First-principles data

The reaction Ge-Se + H2 → Ge-H + H-Se of one molecule with one Ge-Se bond in amorphous GeSe (at one 2.4 Å bond picked for a low product, with the attacked Ge bonded to 4 Se, and the leaving Se to 2 Ge at an angle of 94° to the bond) was studied in transition-state theory on r2SCAN+rVV10 (remark: not checked against measurements; a learned potential made the glass; no tunnelling or back reaction), where its log10 of the prefactor in s⁻¹ (including the zero-point term, 900 °C) equals 11.8. Within transition-state theory on r2SCAN+rVV10, the reaction Si-O + H2O → Si-OH + H-O of one molecule with one Si-O bond in non-crystalline TiSi2O6 (local environment of one typical 1.61 Å bond: 4 O around the attacked Si, 1 Si and 1 Ti around the departing O, with a 139° bond angle at the latter) (remark: not checked against measurements; a learned potential made the glass; other bonds change too; the attacked bond doesn't fully break; a higher saddle may lie on the way; no tunnelling or back reaction) is found to have a log10 of the prefactor in s⁻¹ (including the zero-point term, 25 °C) of 10.4, a log10 of the prefactor in s⁻¹ (including the zero-point term, 400 °C) of 10.4 and a log10 of the prefactor in s⁻¹ (including the zero-point term, 900 °C) of 10.4. The reaction P=O + HCl → P(Cl)-OH of one molecule with one P=O bond in borophosphosilicate glass with three B and two P to 14 Si (modelled as Si28B6P4O75) (at one 1.45 Å bond picked for a low transition state, with the attacked P bonded to 4 O, and the double bond's O to 1 P) was studied in transition-state theory on r2SCAN+rVV10 (remark: not checked against measurements; the glass is a bond-switching model; the highest of 2 saddles; no tunnelling or back reaction), where its log10 of the prefactor in s⁻¹ (including the zero-point term, 25 °C) equals 10.7, its log10 of the rate constant in s⁻¹ (once the molecule is beside the bond, 400 °C) equals 4.0, its log10 of the rate per bond in s⁻¹ (in equilibrium with the gas at 1 bar, 400 °C) equals 0.3, its log10 of the prefactor in s⁻¹ (including the zero-point term, 400 °C) equals 11.5, its log10 of the rate constant in s⁻¹ (once the molecule is beside the bond, 900 °C) equals 7.5 and its log10 of the rate per bond in s⁻¹ (in equilibrium with the gas at 1 bar, 900 °C) equals 2.3. Within transition-state theory on r2SCAN+rVV10, the reaction Si-O + HCl → Si-Cl + H-O of one molecule with one Si-O bond in bond-switch-generated a-SiO2 of normal density (for cleavage of one 1.62 Å bond selected for a low transition-state energy, where the attacked Si has 4 O neighbors and the departing O has 2 Si neighbors, with an Si–O–Si angle of 122°) (remark: not checked against measurements; the glass is a bond-switching model; the attacked bond doesn't fully break; no tunnelling or back reaction) is found to have a log10 of the prefactor in s⁻¹ (including the zero-point term, 900 °C) of 12.7. Within transition-state theory on r2SCAN+rVV10, the reaction As-As + HF → As-F + H-As of one molecule with one As-As bond in non-crystalline As2Se3 (one 2.55 Å site chosen for a low transition-state energy, attacked As having 2 Se and 1 As nearest neighbours, leaving As having 2 Se and 1 As, at angles of 101° and 103° to the bond) (remark: not checked against measurements; a learned potential made the glass; other bonds change too; the highest of 3 saddles; no tunnelling or back reaction) is found to have a log10 of the prefactor in s⁻¹ (including the zero-point term, 25 °C) of 13.1, a log10 of the rate constant in s⁻¹ (once the molecule is beside the bond, 400 °C) of 3.1, a log10 of the rate per bond in s⁻¹ (in equilibrium with the gas at 1 bar, 400 °C) of 0.2, a log10 of the prefactor in s⁻¹ (including the zero-point term, 400 °C) of 12.2, a log10 of the rate constant in s⁻¹ (once the molecule is beside the bond, 900 °C) of 6.7 and a log10 of the rate per bond in s⁻¹ (in equilibrium with the gas at 1 bar, 900 °C) of 2.6. The reaction Si-N + CH3OH → Si-OCH3 + H-N of one molecule with one Si-N bond in Si40O40N18C10H14 model of amorphous SiOCN with 11 at.% hydrogen (attack at Si bearing 2 O and 2 N, one 1.74 Å bond chosen as representative, leaving N attached to 3 Si with its other bonds 107° and 124° from it) was studied in transition-state theory on r2SCAN+rVV10 (remark: not checked against measurements; the glass is a bond-switching model; no tunnelling or back reaction), where its log10 of the prefactor in s⁻¹ (including the zero-point term, 25 °C) equals 11.8, its log10 of the rate constant in s⁻¹ (once the molecule is beside the bond, 400 °C) equals -7.7, its log10 of the rate per bond in s⁻¹ (in equilibrium with the gas at 1 bar, 400 °C) equals -9.9, its log10 of the prefactor in s⁻¹ (including the zero-point term, 400 °C) equals 11.1, its log10 of the rate constant in s⁻¹ (once the molecule is beside the bond, 900 °C) equals 0.0 and its log10 of the rate per bond in s⁻¹ (in equilibrium with the gas at 1 bar, 900 °C) equals -4.1. Within transition-state theory on r2SCAN+rVV10, the reaction Si-O + CH3OH → Si-OCH3 + H-O of one molecule with one Si-O bond in amorphous La2Si2O7 (at one 1.63 Å bond picked for a low transition state and for a low product, with the attacked Si bonded to 4 O, and the leaving O to 1 Si and 2 La at angles of 100° and 130° to the bond) (remark: not checked against measurements; a learned potential made the glass; other bonds change too; the highest of 2 saddles; includes the molecule's move from another atom, where it may react more easily; no tunnelling or back reaction) is found to have a log10 of the prefactor in s⁻¹ (including the zero-point term, 25 °C) of 14.6, a log10 of the prefactor in s⁻¹ (including the zero-point term, 400 °C) of 13.5 and a log10 of the prefactor in s⁻¹ (including the zero-point term, 900 °C) of 13.2. The reaction Si-H + CH3OH → Si-OCH3 + H2 of one molecule with one Si-H bond in hydrogenated amorphous silicon, with 10% H (modelled as H12Si108) (at one 1.49 Å bond picked as typical, with the attacked Si bonded to 1 H and 3 Si, and the leaving H to 1 Si) was studied in transition-state theory on r2SCAN+rVV10 (remark: not checked against measurements; a learned potential made the glass; no tunnelling or back reaction), where its log10 of the prefactor in s⁻¹ (including the zero-point term, 25 °C) equals 13.9, its log10 of the rate constant in s⁻¹ (once the molecule is beside the bond, 400 °C) equals -4.1, its log10 of the prefactor in s⁻¹ (including the zero-point term, 400 °C) equals 12.7, its log10 of the rate constant in s⁻¹ (once the molecule is beside the bond, 900 °C) equals 2.7 and its log10 of the prefactor in s⁻¹ (including the zero-point term, 900 °C) equals 12.3. The reaction Al-O + NH3 → Al-NH2 + H-O of one molecule with one Al-O bond in non-crystalline LaAlO3 (at a 1.76 Å scissile bond chosen as representative, where the attacked aluminum has 4 O ligands and the leaving oxygen binds 2 Al and 1 La at 120° and 134° to the bond) was studied in transition-state theory on r2SCAN+rVV10 (remark: not checked against measurements; a learned potential made the glass; other bonds change too; the attacked bond doesn't fully break; no tunnelling or back reaction), where its log10 of the prefactor in s⁻¹ (including the zero-point term, 25 °C) equals 15.3, its log10 of the prefactor in s⁻¹ (including the zero-point term, 400 °C) equals 14.1 and its log10 of the prefactor in s⁻¹ (including the zero-point term, 900 °C) equals 13.8.